Computed values

We ran r2SCAN+rVV10 on the reaction Ru(tmm)(CO)3 → Ru(tmm)(CO)2* + CO* (Ru(tmm)(CO)3 = tricarbonyl(trimethylenemethane)ruthenium) at a full inhibitor layer of C6H6 (bound by C6H6 → C6H6*; 2.5 per nm²) on clean ruthenium (0001) surface (1.57 nm² supercell) (remark: not checked against measurements; includes a rearrangement of the surface; the inhibitors move aside, over an unknown barrier; the top may be a constrained point on the way into the layer) and found that its transition-state energy referenced to the reactants at infinite separation is 1.12 eV and its ETS(inhibited) − ETS(uninhibited), each at its best site is 5.05 eV. We ran HSE06-D3(BJ)//r2SCAN+rVV10 on the reaction Hf(NMe2)4 → HfC8H24N4(H)* (in which the surface's O-H bond parts, with what it took from the surface in brackets; Hf(NMe2)4 = tetrakis(dimethylamido)hafnium) at a full inhibitor layer of butylamine (bound by BuNH2 + OH* → C4H10N* + H2O; 4.2 per nm²), less one molecule per cell, on amorphous HfO2 with 6.7 OH/nm² (1.19 nm² supercell) (remark: not checked against measurements; one patch of a glass that a learned potential made; the top may be a constrained point on the way into the layer) and found that its transition-state energy referenced to the reactants at infinite separation is -0.14 eV and its ETS(inhibited) − ETS(uninhibited), each at its best site is 2.34 eV. When the reaction Mo(CO)6 → Mo(CO)5* + CO* at a full inhibitor layer of pivalic acid (bound by tBuCOOH → C5H9O* + O* + ½ H2; 2.6 per nm²), less one molecule per cell, on clean molybdenum (110) surface (1.54 nm² supercell) is calculated with optB88-vdW//r2SCAN+rVV10 (remark: not checked against measurements), the transition-state energy referenced to the reactants at infinite separation is -2.43 eV, the ETS(inhibited) − ETS(uninhibited), each at its best site is 1.88 eV and the ΔE_rxn (separated reactants → adsorbed products) is -3.29 eV. We ran optB88-vdW//r2SCAN+rVV10 on the reaction [S]* + HfCpCl3 → Cl* + [S]Hf(C5H5)Cl2* (HfCpCl3 = trichloro(cyclopentadienyl)hafnium) at a full inhibitor layer of butanethiol (bound by BuSH → C4H9* + S* + ½ H2; 2.7 per nm²) on bare W(110) (1.48 nm² cell) (remark: not checked against measurements; an unconfirmed saddle; the top may be a constrained point on the way into the layer) and found that its transition-state energy referenced to the reactants at infinite separation is -0.30 eV and its transition-state energy relative to the adsorbed state is 0.60 eV.